cubic ZrN (shear strain of +2.25% between the [001] and [110] directions) was studied in DFT-PBEsol, where its minimum optical phonon frequency ω_min at the Γ point (imaginary modes negative) equals 497.7 1/cm. Nb5Mo3 [P4/mmm] (-1% biaxial strain in the (100) plane) was studied in DFT (r2SCAN), where its minimum optical phonon frequency ω_min at the Γ point (imaginary modes negative) equals 49.53 1/cm. Within PET-MAD-S 1.6+D3(BJ) (machine-learned potential), rhombohedral LaHBrI [R3m, rhombohedral] is found to have a minimum optical phonon frequency ω_min at the Γ point (imaginary modes negative) of 76.05 1/cm. cubic SnRhTa [F4̄3m, cubic] was studied in DFT (r2SCAN), where its minimum optical phonon frequency ω_min at the Γ point (imaginary modes negative) equals 162.0 1/cm, its average lattice thermal conductivity at 300 K equals 19.21 W/(m·K) and its direction-averaged lattice contribution to the thermal conductivity at 300 K with every element isotopically pure equals 19.60 W/(m·K). tetragonal Pt₂BaAs [I4̄2d, tetragonal] was studied in DFT-PBEsol, where its minimum optical phonon frequency ω_min at the Γ point (imaginary modes negative) equals 11.56 1/cm. Within DFT-PBEsol, tetragonal Cd₃Mg₂Te₅ [I4̄m2, tetragonal] is found to have a minimum optical phonon frequency ω_min at the Γ point (imaginary modes negative) of 28.14 1/cm. orthorhombic CuAg₂Ca₃ [Cmmm, orthorhombic] was studied in PET-MAD-S 1.6 (machine-learned potential), where its minimum optical phonon frequency ω_min at the Γ point (imaginary modes negative) equals 27.70 1/cm. Within GFN1-xTB (tight binding), cubic RhIr₇ [Fm3̄m, cubic] is found to have a minimum optical phonon frequency ω_min at the Γ point (imaginary modes negative) of 88.60 1/cm.